DFT results

When LaLi [Pm-3m] is calculated with r2SCAN, the formation enthalpy is 0.13 eV/atom.